optB86b-vdW predicts that Ag substituting for Cd in CdZnO2 in Pna21 (1 in 8) has a computed gap between the highest occupied and lowest unoccupied levels of 0.000 eV.
DFT (PBEsol) predicts that the (001) surface of ScGa2AlO6 in C2/c (10.3 Å film) has an EA of 4.0 eV.
DFT (PBEsol) gives the (001) face of Cs2PbCl2Br2 in No. 139 (film 8.9 angstroms in thickness) an IP of 4.9 eV.
DFT (PBEsol) predicts that Sc3RhCo2Ge3 in Amm2 has an E_form of -0.8 eV per atom.
r²SCAN+D3(BJ) predicts that an As dopant on an Al site in YAlO3 in No. 62 (1 in every 8 substituted) has a substitution energy of 8.0 eV.
AM05 gives Sr3Pb2Nb4O15 in No. 156 a computed band gap of 2.8 eV.
r2SCAN meta-GGA predicts that a Sb dopant on a Sn site (next to 3 Si and 1 Sn) in ordered Sn0.3125Ge0.4375Si0.25 in No. 156 (1 in every 15 substituted) has a substitution energy of 0.8 eV.
r2SCAN meta-GGA predicts that La2PdNiCu in No. 11 has an a of 7.346 Å, a lattice parameter b of 4.194 Å, a c-axis length of 7.719 Å, a density ρ of 7.704 g cm⁻³, an avg. NN distance r_NN of 2.725 Å and a ∠(a, c) of the conventional cell of 113.4 °.
DFT (PBEsol) gives a Zn dopant on a Ga site (site 1 of 3) in ordered Ga0.5Al0.5As0.5Sb0.5 in No. 8 (1 in every 9 substituted) (remark: doubtful) a substitution energy of 0.4 eV.
DFT (PBEsol) gives a neutral vacant Ga site (site 2 of 2) in ordered Mg2.5Zn0.5Ga2 in No. 123 (40-atom simulation cell, with respect to the elemental phases) a formation enthalpy of 0.4 eV.
r2SCAN meta-GGA gives a Zn dopant on an Al site in Rh5Al in No. 65 (1 in every 6 substituted) an a of 3.790 Å, a lattice parameter b of 11.45 Å, a c-axis length of 3.786 Å, a mean dopant–neighbour distance over the 12 closest atoms of 2.695 Å and a change in average atomic volume of 0.000 %.
r2SCAN meta-GGA gives K2RuCl4Br2 in I4/mmm an E_form of -1.4 eV per atom.
HSE06 hybrid DFT predicts that the (010) face of ordered Ga0.8Al0.2P0.8Sb0.2 in No. 8 (film 5.9 angstroms in thickness) has a computed smallest direct gap of 1.206 eV.
v2-sregTM gives the (110) surface of Zr2Zn3 in Fdd2 (7.7 Å film) a N(E) within ~0.2 eV of E_F of 0.954 states/eV per atom.
HSE06 hybrid DFT predicts that a (10-10) film of Ni6Zn2Ge (about 12 Å thick (on the ordered crystal's own axes), with Pd for the outermost Ni) has a N(E) within ~0.2 eV of E_F of 0.445 states/eV per atom.
HISS gives the (100) face of Cs2NiPo2 in No. 71 (film 7.9 angstroms in thickness) an EA of 1.9 eV.
evGW@r²SCAN predicts that LiSrP in Pnma has a computed band gap of 2.3 eV.
WC gives a two-dimensional crystal of AgP2VS6 (remark: not the ground state) a N(E) within ~0.4 eV of E_F of 0.296 states/eV per atom, a spin polarization near the Fermi level of 21.87 % and a largest single-site spin moment (m_max) of 1.228 μ_B.
HSE06 hybrid DFT gives TaWN2 in No. 156 (remark: doubtful: it includes the strain energy of another functional's geometry) an E_form of -0.3 eV per atom.
HSE06 hybrid DFT predicts that the (001) face of Ca2MoN3 in No. 2 (film 11.8 angstroms in thickness) has a computed smallest direct gap of 2.341 eV.
DFT (PBEsol) gives a (10-10)-cut slab of Ti6CuTe2 (≈12-Å-thick layer, indices in the ordered crystal's lattice basis) (remark: doubtful: the cells may be in different spin or electronic states, so their differences needn't come from the stated change) a vacuum work function of 3.8 eV.
WC predicts that a neutral Sn interstitial in NiAu4Cu3Sn4 in Pmmm (24-atom cell, from the pure elements) (remark: doubtful: it includes the strain energy of another functional's geometry) has a formation enthalpy of 2.3 eV.
DFT-LDA predicts that a neutral vacant As site (next to 1 As, 2 Co and 1 Fe) in FeCoAs4 in No. 10 (24 atoms/cell) has a N(E) within ~0.4 eV of E_F of 0.470 states/eV per atom, a spin polarization near the Fermi level of 1.51 %, a net magnetic moment of the simulation cell (spin only) of 1.076 μ_B and a largest single-site spin moment (m_max) of 0.889 μ_B.
DFT (PBEsol) predicts that the (101) surface of Ba9In4 in I4/m (5.4 Å film) has a vacuum work function of 2.3 eV.
HSE06 hybrid DFT predicts that Au3Sn2Sb in No. 15 has a computed band gap of 0.0 eV.
HSE06 hybrid DFT predicts that Zr substituting for Hf in HfPd6Al in P4/mmm (1 in 4) has a substitution energy of 0.1 eV.
DFT-LDA predicts that the (110) surface of PuRu in Pm-3m (9.4 Å film) (remark: doubtful) has a surface energy γ of 1.4 J/m^2.
r2SCAN meta-GGA gives a (10-10) film of CaAg2In (about 8 Å thick (on the ordered crystal's own axes), with Cu for the outermost Ag) a N(E) within ~0.2 eV of E_F of 0.472 states/eV per atom.
r2SCAN meta-GGA predicts that the neutral B interstitial in W2IrPt in No. 123 (36 atoms/cell) has a maximum displacement of a host atom from its unrelaxed position of 0.155 Å.
r²SCAN+SOC predicts that ordered Sn0.5Ge0.5 in No. 2 has a N(E) within ~0.4 eV of E_F of 0.047 states/eV per atom.
EAM (force field) gives the (110) surface of ZrAg5 in P4/mmm (6.2 Å film) a surface energy γ of 1.1 J/m^2.
HSE12s predicts that the (10-10) face of NbV2 in No. 194 (film 8.7 angstroms in thickness) has a vacuum work function of 3.9 eV.